Computed values

gaseous TaO, name: tantalum monoxide
functional: ωB97M-V//ωB97X-D3(BJ)
weight of Ta-centered 6s orbitals in the vertical-ionization hole orbital: 86 %
weight of Ta-centered 5d orbitals in the vertical-ionization hole orbital: 9 %
weight of the vertical-ionisation hole orbital outside the span of the occupied free-atom shells: 4 %
RMS radius of the orbital vacated by vertical ionization: 1.8 Å